Simulation summary

When the band of the skeletal bend at CH bonded to two C and three Mo (the 2nd highest in wavenumber of 5 such; 2 modes per cell) at the reacting site after the step Pt(MeCp)Me3 → Pt(MeCp)Me2* + Me* on bare (110)-oriented Mo (1.1 nm² cell) is calculated with rev-vdW-DF2 (remark: such values missed their lab check in r2SCAN+rVV10; other bonds also changed, which the equation doesn't show; the product may have lower forms), the mean harmonic wavenumber weighted by IR intensity is 545 1/cm.

When a single Fe adatom at a close-packed step of fcc Co(100) is calculated with RPBE, the step attachment energy at the ascending step edge, relative to the terrace (negative if bound to the step) is -0.352 eV.

We ran r2SCAN meta-GGA on a Zn atom (bonded to 4 O; 3.97 Å from the defect) at interstitial H (charge -1; as H on metal; nearest metals In at 1.7 Å, Ga at 2.4 Å, Ga at 2.9 Å, In at 2.9 Å and In at 3.2 Å) in amorphous In-Ga-Zn-O (In:Ga:Zn = 3:1:1) (remark: not checked against measurements; a learned potential made the glass; usually not the lowest form at this charge; without the cell's charged background, about 0.2 eV higher per unit of positive charge; with the core hole its sign may differ) and found that its ΔEB(Zn 1s, initial state) with respect to the pristine-film Zn average is -0.05 eV and its Zn 1s binding energy shift without final-state effects, relative to the same atom in the absence of the defect is -0.12 eV.

When thermal ALD of Mo5Si3 on Si-terminated Mo5Si3(110) from MoH2Cp2, then SiCl4, then H2 (doses: 10 Pa for 2 s then 100 Pa for 10 s then 100 Pa for 10 s, with 5 s purges) is calculated with a mean-field microkinetic model on optB88-vdW//rev-vdW-DF2 (worse than guessing on published processes) (remark: this model missed its lab check; the model has no sink for the precursor's carbon, so any that stays limits growth; some by-products' volatility is assumed; no growth of Mo5Si3, with solid SiC favoured; that may be false, as this functional puts deposition too far uphill), the net GPC (Mo, 200 °C) is 0.00 atoms/nm², the net GPC (Si, 200 °C) is 0.00 atoms/nm², the net GPC (Mo, 300 °C) is 0.00 atoms/nm² and the net GPC (Si, 300 °C) is 0.0054 atoms/nm².

We ran HISS on a Li_C center in C in No. 227 (net spin 1 μB at charge -2 and 0 μB at charge -3) (remark: an unsure charge correction; such values missed their lab check) and found that its Franck–Condon shift dFC in charge state -2, from the geometry of charge state -3 is 0.18 eV, its SHR in charge state -2, from the geometry of charge state -3 is 1.9, its energy of the effective phonon mode at charge -2, 1D configuration coordinate for the -2/-3 transition is 93 meV, its Franck–Condon shift dFC in charge state -3, from the geometry of charge state -2 is 0.20 eV, its SHR in charge state -3, from the geometry of charge state -2 is 1.9 and its energy of the effective phonon mode at charge -3, 1D configuration coordinate for the -2/-3 transition is 104 meV.

We ran PBE0-D3(BJ)/SMD//B3LYP-D4 with no outer waters on the aqueous equilibrium [Co(C2H4NO2)2(H2O)2] + C2H4NO2⁻ ⇌ [Co(C2H4NO2)3]⁻ + 2 H2O (ligand, in any protonation state: glycinate) (remark: the same calculation in ωB97M-V/SMD missed its lab check; the method's mean absolute error on like measurements is 10.0 log units) and found that its lg K for complex formation at 25 °C is 9.8.

We ran LDA + Landauer transport on Mn substituting for Ni at the (111) twin boundary in MnP-type NiSi (2.63 solute atoms per nm²) (remark: the same calculation in r2SCAN missed its lab check on pure metals' clean boundaries; what a magnetic solute adds depends strongly on the functional; may not be converged) and found that its increase in resistance-area product over the clean boundary is 0.29 fΩ m², its resistance-area product is 1.73 fΩ m², its mean electron reflectivity is 51.9 % and its Landauer conductance divided by cross-sectional area is 0.2995 ×10¹⁵ S/m².

When an O atom (bonded to 3 In; 2.77 Å from the defect) at an O vacancy holding two H (charge 0; as two H on metals; the missing O was bonded to 2 In and 2 Ga; nearest metals Ga at 2.2 Å, Ga at 2.2 Å, In at 2.3 Å, In at 2.8 Å and In at 3.4 Å) in In-Ga-O in the amorphous phase (In:Ga at. ratio 1:1) is calculated with LAK on r2SCAN geometries (remark: such values missed their lab check; a learned potential made the glass), the oxygen-17 quadrupolar coupling C_Q is -3.01 MHz.

We ran RPBE on the (10-11)[1-210] symmetric tilt grain boundary in hcp Ru (pulled along its normal at 0 K with the lateral lattice held, 28-site bicrystal 2.7 Å across at its narrowest with boundaries 14 Å apart, 450 eV cutoff, strain counted from the clean bicrystal's length, tension positive) (remark: not fully relaxed) and found that its tensile stress at 14.25% strain is 24.7 GPa and its tensile stress at 15% strain is 22.2 GPa.

We ran LAK on r2SCAN geometries on an In atom (bonded to 6 O; 3.39 Å from the defect) at an O vacancy (charge +2; the missing O was bonded to 3 In; nearest metals In at 2.2 Å, In at 2.3 Å, In at 2.5 Å, In at 3.4 Å and In at 3.4 Å) in In-Ga-O in the amorphous phase (In:Ga at. ratio 2:1) (remark: such values missed their lab check, which had only other elements; a learned potential made the glass) and found that its ¹¹⁵In nuclear quadrupole coupling constant (C_Q) is 195 MHz.

We ran HSE06 on r2SCAN geometries on a Zn atom (bonded to 4 O; to 5 O without the defect; 2.36 Å from the defect) at an O vacancy holding one H (charge -1; as H on metal; the missing O was bonded to 3 In and 1 Zn; nearest metals In at 2.0 Å, Zn at 2.4 Å, In at 2.4 Å, In at 2.5 Å and Zn at 2.9 Å) in amorphous In-Ga-Zn-O (In:Ga:Zn = 2:1:3) (remark: such values missed their lab check; a learned potential made the glass; metals trap two of the electrons, and in HSE06 such forms are almost never as stable as charge +1; includes a lasting rearrangement of the glass) and found that its C_Q (e²qQ/h) of ⁶⁷Zn is -29.3 MHz.

When Zr on Mo's site in Mo3Si in Pm-3n is calculated with r2SCAN meta-GGA (remark: not checked against measurements), the heat of solution of zirconium (references: bulk Zr and bulk Mo) is -0.07 eV.

When P on Si's site with added H near the interface of nitrided SiO2 on 4H-SiC(11-20) (2.2 Å into the 4H-SiC from interface 1) is calculated with HISS (remark: one site in one model; shallow levels aren't counted; its depth differs with its charge), the stable charge state at the VBM of 4H-SiC is 2 e and the stable charge state for EF at the 4H-SiC conduction band minimum is 0.00 e.

When a Pb_Zr center in m-ZrO2 (charge -1, spin 1/2, about C1 symmetry, nucleus: Zr with 7 O at 2.00 to 2.28 Å, 3.95 Å from the atom with the most spin) is calculated with r2SCAN on HSE06 geometries (remark: this charge is never the stable one; the isotropic part lacks core polarization; in a test radical the isotropic part was over 25% off the all-electron value), the ⁹¹Zr anisotropic hyperfine coupling constant b (A∥ = a + 2b) is -1.05 MHz.

When a S_Ge-Bi_Ge pair in diamond-cubic Ge in No. 227 (net spin 1 μB at charge 0 and 0 μB at charge -1) is calculated with HSE06 hybrid DFT (remark: it has rearranged away from the named sites; one charge is never the lowest (negative U); from an extrapolated curve; such values missed their lab check), the Franck–Condon shift dFC in charge state -1, from the geometry of charge state 0 is 0.37 eV and the SHR in charge state -1, from the geometry of charge state 0 is 30.

When the etch step (*O)2SiF2 + H2O(g) → (*O)SiF2(OH) + *OH (H2O breaking the Si-O back bond; once the site has reacted with 2 HF) on bare α-quartz SiO2(0001), closed by siloxane bridges (1.44 nm² cell) is calculated with rev-vdW-DF2//r2SCAN+rVV10 (remark: r2SCAN+rVV10 missed its lab check on barriers), the activation energy from the adsorbed state is 0.95 eV, the transition-state energy relative to the separated reactants is 0.69 eV and the reverse barrier is 0.84 eV.

When a Ga atom (bonded to 4 O; 3.27 Å from the defect) at interstitial H (charge -1; as H on metal; nearest metals Ga at 1.5 Å, Ga at 1.9 Å, Ga at 2.8 Å, In at 3.0 Å and Ga at 3.1 Å) in amorphous In-Ga oxide (In:Ga = 1:2) is calculated with r2SCAN meta-GGA (remark: not checked against measurements; a learned potential made the glass; usually not the lowest form at this charge; without the cell's charged background, about 0.2 eV higher per unit of positive charge; with the core hole its sign may differ), the ΔEB(Ga 1s, initial state) with respect to the pristine-film Ga average is 0.11 eV and the Ga 1s binding energy shift without final-state effects, relative to the same atom in the absence of the defect is -0.02 eV.

When the reaction Rh(EtCp)(cod)* → Rh(cyclo[C(CHCH3)CHCHCHCH])(cod)* + H* on Rh(211) precovered with 7.9 O per nm² (1.78 nm² cell, cod: 1,5-cyclooctadiene) is calculated with harmonic transition-state theory on r2SCAN+rVV10//rev-vdW-DF2 (remark: the same calculation in rev-vdW-DF2 missed its lab check on clean surfaces' barriers; the barrier may be too high, as the path starts above the reactants' lowest state; the surface itself rearranges; the layer rearranges into a higher form than its reference, and a lower one may exist; the slab's lower magnetic state isn't used; may be too fast, as any rise to the separated fragments isn't counted), the log10(kf/s⁻¹) at 200 °C is -0.2, the log10(kf/s⁻¹) at 300 °C is 2.0 and the log10(kf/s⁻¹) at 400 °C is 3.7.

When Al on Cd's site at the perfect screw dislocation in CdTe in F-43m (Burgers vector 1/2⟨110⟩, line along ⟨110⟩, core structure: shuffle set, in the middle of a six-membered ring, one defect per 18.5 Å of line) is calculated with r2SCAN meta-GGA, the shortest interatomic distance from Al in the bulk crystal (charge state +1) is 2.66 Å and the Löwdin charge of Al in the bulk, charge state +1 is 0.26 e.

When Hf(HBr)(NH2)Br* formation from Hf(NH3)Br2* on Hf/N-terminated HfN(100) is calculated with harmonic transition-state theory on optB88-vdW//rev-vdW-DF2 (remark: the same calculation in rev-vdW-DF2 missed its lab check on barriers; only an estimate, as no saddle converged), the log10(kf/s⁻¹) at 200 °C is -2.7, the log10(kf/s⁻¹) at 300 °C is 0.0, the log10(kf/s⁻¹) at 400 °C is 1.9 and the lg(k_rev/s⁻¹) at 300 °C is 11.4.

When the gas-phase dissociative electron attachment e⁻ + PCl2(NEt2) → PCl(NEt2)⁻ + Cl is calculated with CCSD(T)//ωB97X-D3(BJ) (remark: not checked against measurements), the 0 K thermochemical limit for the reaction is 2.18 eV.

We ran r2SCAN on r2SCAN+rVV10 geometries on a surface Ta atom (bonded to H and 10 Ta; level with the adsorbate-free surface's top heavy atom; one of 2 alike) beside the adsorbed product of the step OMe* → H2C=O* + H* (earlier: OMe is adsorbed alone) on adsorbate-free Ta (110) facet (coverage 0.81 per nm²) (remark: the product may have lower forms) and found that its Bader effective charge of tantalum in the ground state is 0.08 e and its final-state Bader charge of Ta, including the core-hole charge is -0.62 e.

When Rh(PF3)* → Rh* + PF3* on the Al/Rh-terminated RhAl(110) surface with 4.0 Al(CH3) nm⁻² preadsorbed (1.01 nm² cell) is calculated with rev-vdW-DF2 (remark: this method missed its lab check on clean surfaces' barriers), the transition-state energy relative to the adsorbed reactant is 0.93 eV, the reverse reaction barrier with respect to separately adsorbed products is 1.20 eV and the change in transition-state energy from the clean surface, with both energies relative to the gas is -1.37 eV.

We ran PW6B95-D3(BJ)//ωB97X-D3(BJ) on the oxidative addition of CH4 to Ru(cod)(CO)2 in the gas phase, giving RuH(CH3)(cod)(CO)2 (cod: 1,5-cyclooctadiene) (remark: the same calculation in ωB97M-V missed its lab check on transition metals' reaction enthalpies) and found that its ΔH_rxn at 298 K is 12.4 kJ mol⁻¹.

We ran optB86b-vdW on r2SCAN geometries on Au migration by the interstitial mechanism in W2C in P-31m (remark: not checked against measurements) and found that its migration barrier within the (001) plane is 1.48 eV, its migration barrier in all three dimensions is 2.64 eV and its transition-state solution energy of Au, highest saddle, vs. elemental bulk Au is 7.23 eV.

We ran HSE06 hybrid DFT on an Au_Al center in alpha-Al2O3 (charge -1, spin 1/2, about C1 symmetry, nucleus: Au with 6 O at 2.05 to 2.42 Å, part of the defect and with the most spin) and found that its local spin population from Voronoi analysis is 0.572 electrons, its local s-channel spin population (PAW-sphere projection) is -0.011 electrons, its p-orbital spin population in the atom's PAW sphere is 0.002 electrons and its integrated d spin density inside the atomic PAW sphere is 0.574 electrons.

We ran HSE06 hybrid DFT on interstitial H near the interface of amorphous Al2O3 on bixbyite In2O3(001) (2.1 Å into the bixbyite In2O3 from interface 1, bonded to 1 O at charge +1, bonded to 1 In at charge -1) (remark: one site in one model; a metastable level; not converged with the cell's size; this method missed its lab check; includes rebonding) and found that its vertical level above valence band of bixbyite In2O3 (charge 0 to -1) is 3.32 eV, its energy gained by relaxing the defect in charge state -1 from the geometry of charge state 0 is 1.13 eV, its vertical level above valence band of bixbyite In2O3 (charge -1 to 0) is 0.94 eV, its energy gained by relaxing the defect in charge state 0 from the geometry of charge state -1 is 1.25 eV and its mass-weighted atomic displacement on charge capture or emission, ΔQ (0/-1) is 7.5 amu^½ Å.

When the elementary step Al(CH3)2Cl* → Al(CH3)2* + Cl* on RuAl(100) (Al termination) with CH3 pre-adsorbed at 6.5 per nm² (1.07 nm² cell) is calculated with harmonic transition-state theory on RPBE//rev-vdW-DF2 (remark: the saddle has no imaginary mode on a rigid slab; the layer rearranges into a higher form than its reference, and a lower one may exist; may be too fast, as any rise to the separated fragments isn't counted), the base-10 logarithm of the reaction probability per incident gas molecule at 300 °C, if not blocked by the layer is -31.1.

When the gas-phase reaction Rh[MeC(NMe)2](CO)2 + O → Rh(CH3NC(CH3)NCH2)(CO)2 + OH (Me-amd: N,N'-dimethylacetamidinate) is calculated with PW6B95-D3(BJ)//ωB97X-D3(BJ) (remark: the same calculation in ωB97M-V missed its lab check on transition metals' reaction enthalpies), the ΔH_rxn at 298 K is -76.7 kJ mol⁻¹.

When an O atom (bonded to 3 Al at 1.76 to 1.83 Å; 2.9 Å from the defect's centre; 3.3 Å into the amorphous Al2O3 from the interface) at an O vacancy with added H (charge +3; 1.6 Å into the amorphous Al2O3 from the interface) in a stack of amorphous Al2O3 on β-Ga2O3(-201) is calculated with HSE06 hybrid DFT (remark: one small model of the interface; the glass has partly ordered; includes a wider rearrangement of the stack; atoms move off their sites; the passivant doesn't stay bonded at the defect), the IAO-derived net atomic charge q(O) in the ground state is -0.90 e.

We ran DD-r2SCAN on a V_Ga-Zr_Ga pair in monoclinic Ga2O3 (on the Ga site with 4 O neighbours at a mean 1.84 Å and the Ga site with 6 O neighbours at a mean 2.00 Å, net spin 1 μB at charge -1 and 0 μB at charge -2, in a metastable form at charge -1 and -2) (remark: one charge is never the lowest (negative U); such values missed their lab check) and found that its Eem^vert (e⁻ capture, initial q = -1) is 1.23 eV and its vertical photoionisation energy for electron release from charge state -2 is 3.94 eV.

When the reaction Si-O + NH3 → Si-NH2 + H-O of one molecule with one Si-O bond in amorphous phase of Hf2Si2O5N2 (at one 1.65 Å bond picked as typical, with the attacked Si bonded to 2 O and 2 N, and the leaving O to 1 Si and 2 Hf at angles of 85° and 133° to the bond) is calculated with transition-state theory on r2SCAN+rVV10 (remark: not checked against measurements; a learned potential made the glass; other bonds change too; the search is unsure in glasses with a metal; the highest of 2 saddles; includes a lasting rearrangement of the glass; a higher saddle may lie on the way; no tunnelling or back reaction), the log10 per-bond rate (s⁻¹, equilibrated with 1 bar of gas, 400 °C) is -18.2 and the log10 per-bond rate (s⁻¹, equilibrated with 1 bar of gas, 900 °C) is -8.3.